DFT results

magnesium cobalt antimonide MgCoSb [F-43m, cubic] / DFT-HSE06 (remark: without LO-TO splitting) / highest zone-center phonon frequency 266 cm-1
BeCdSn2Bi4 intermetallic [I-4, tetragonal] / DFT-PBEsol (remark: without LO-TO splitting) / highest zone-center phonon frequency 421 cm-1
Mn5Pt intermetallic [Cmmm, orthorhombic] / DFT-PBEsol (remark: doubtful; without LO-TO splitting) / highest zone-center phonon frequency 275 cm-1
MoAlSb [I4mm] / DFT-PBEsol (remark: without LO-TO splitting) / highest zone-center phonon frequency 336 cm-1